Mn5FeCo2Ni4 [P4/mmm]
functional: r2SCAN
compression modulus: 164 GPa

Ca2HfGeO6 [Cmc21]
functional: r2SCAN
compression modulus: 118 GPa

Mn2Fe3Si [P4mm]
functional: r2SCAN
compression modulus: 134 GPa

Ti7SnO [P3m1]
functional: r2SCAN
compression modulus: 135 GPa

Cu2Mg7S8 [P-3m1]
functional: PBEsol
compression modulus: 82 GPa

Ir5BeZn2GaAl [P4mm]
functional: r2SCAN
compression modulus: 246 GPa

rock-salt indium(II) telluride
functional: r2SCAN+rVV10
compression modulus: 49 GPa
expt.: bulk modulus = 69.7 GPa (6-coordinate)

Y3Si2Te2 [P-6m2]
functional: r2SCAN+rVV10
compression modulus: 75 GPa

Ti5Ru6Bi2 [I4/mmm]
functional: r2SCAN
compression modulus: 89 GPa

Co3Ni5 [P2/m]
functional: r2SCAN
compression modulus: 220 GPa

DyCo2Si2 [I4/mmm]
functional: r2SCAN
compression modulus: 160 GPa

Zr2BeB3 [P6/mmm]
functional: r2SCAN
compression modulus: 206 GPa

TiTaWGeC2 [P63mc]
functional: r2SCAN
compression modulus: 233 GPa

Ti2Cr3Ge [P63/mmc]
functional: r2SCAN
compression modulus: 123 GPa

Ni9Ge2Si [P-3m1]
functional: r2SCAN
compression modulus: 224 GPa

Ti2WCo [P4/mmm]
functional: r2SCAN
compression modulus: 177 GPa

CaPbO3 [Pnma]
functional: r2SCAN
compression modulus: 130 GPa

YRh6Ge4 [P-6m2]
functional: r2SCAN
compression modulus: 197 GPa

YPt2O4 [I41/a]
functional: r2SCAN
compression modulus: 182 GPa

YU2C3 [I4/mmm]
functional: r2SCAN
compression modulus: 149 GPa

CuTaO3 [C2/m]
functional: r2SCAN+U
compression modulus: 63 GPa

ZnS2 [Pa-3]
functional: r2SCAN
compression modulus: 81 GPa

SrLa5Al5MoO18 [P4mm]
functional: r2SCAN
compression modulus: 203 GPa

TiNi9Ge2 [Cmmm]
functional: r2SCAN
compression modulus: 215 GPa